DFT results

- half-Heusler ZrPdGe (F-43m): r2SCAN meta-GGA unit-cell edge length a 6.133 Å
- TaNb2W5 (I4/mmm), Mo substituting for Ta, 1 in 4: r2SCAN meta-GGA ΔE_sub 0.1 eV
- Si2 V1 (I4/mmm), Ge_Si, 1 in 18: HSE06 hybrid DFT ΔE_sub 0.6 eV
- Ga2 Si1 V5 (Fmmm), neutral Vac_Ga, 32-atom cell, from the pure elements: r2SCAN meta-GGA energy of formation 2.0 eV
- S1 Sc1 Se1 (C2/m), (0 0 1) surface, 10.1 Å film: DFT (PBEsol) surface energy per unit area 0.3 J m⁻²
- C2 Sc4 Se1 Sn1 (P-6m2): r²SCAN+SOC electronic density of states near the Fermi level (within about 0.4 eV) 0.221 states/eV per atom
- Al1 Cu2 Fe1 O4 (P-3m1), (11-20) surface, 4.2 Å film: DFT (PBEsol) net magnetic moment μ 0.4 μ_B/atom
- Cu4Ga3AlSe8 (P1), neutral Al-on-Cu antisite (site 4 of 4), 32-atom cell, from the pure elements: DFT (PBEsol) (remark: doubtful) energy of formation 1.5 eV
- Ba1 Ge1 In1 (P3m1), (11-20) surface, 11.4 Å film: DFT-LDA electronic density of states near the Fermi level (within about 0.2 eV) 0.528 states/eV per atom
- I2 Se2 Zr1, Hf_Zr in a sheet, 25% Hf: HSE12s electron affinity (EA) 4.2 eV
- In4 Rb1 (I4/mmm), neutral V_In (4-fold site), 25-atom cell, In-rich: r²SCAN+SOC (remark: doubtful: it includes the strain energy of another functional's geometry) energy of formation 1.0 eV
- 2H delafossite CuYO2, substitutional Mn impurity at the Y site, 1 out of 8: HSEsol computed widest gap in the density of states around EF 1.938 eV, computed HOMO-LUMO gap 1.610 eV, total magnetic moment per cell 4 Bohr magnetons, maximum local spin moment 3.869 Bohr magnetons [experiment: undoped CuYO2 (phase not stated): optical gap = 3.5 eV]
- As1 Np1 (Fm-3m), (0 0 1) surface, 8.6 Å film: PBEsol+SOC net magnetic moment μ 1.7 μ_B/atom
- Ag1 F4 Pd1 (P2_1/c), (0 0 1) surface, 11.2 Å film: WC computed direct gap Eg,dir 0.320 eV
- Pt6 Si1 Y2 (R-3m), (0001) surface, 11.5 Å film: r²SCAN+SOC work function φ 4.9 eV
- Hf2 Mo1 Pd1 (Fm-3m), neutral V_Pd, 32-atom cell: r2SCAN meta-GGA electronic density of states near the Fermi level (within about 0.4 eV) 0.565 states/eV per atom
- As1 Na10 O8 P1 Te2 (P-4m2): HSE06 hybrid DFT ΔEf -1.7 eV per atom
- Ge3 Np1 (P4/mmm), neutral V_Np, 32-atom cell: LDA+U electronic density of states near the Fermi level (within about 0.4 eV) 0.464 states/eV per atom, DOS spin polarization near EF 11.24 %, total magnetic moment per cell 5.621 Bohr magnetons, maximum local spin moment 3.738 Bohr magnetons
- S7 Se3 Sn4 Zr1 (P3m1): r²SCAN0 computed widest gap in the density of states around EF 2.171 eV, computed HOMO-LUMO gap 2.171 eV
- ordered Mg0.5Hg0.5S (R-3m): AK13 computed widest gap in the density of states around EF 2.512 eV, computed HOMO-LUMO gap 2.512 eV
- Ir3 Ti1 (P6_3/mmc), Mo_Ti, 1 in 6: AM05 electronic density of states near the Fermi level (within about 0.4 eV) 0.762 states/eV per atom
- Co5 Nb1 Sc4 (P4/mmm), (1 0 1) surface, 12.1 Å film: HISS work function φ 3.6 eV
- S6 Ta1 W2 (Cm), neutral V_S (site 2 of 6), 27-atom cell, from the pure elements: r²SCAN+D3(BJ)-ATM energy of formation 3.5 eV
- Nb1 O5 V1 (P4/nmm), (1 0 0) surface, 10.2 Å film: SevenNet-l3i5+D3(BJ) (machine-learned potential) surface energy per unit area 0.8 J m⁻²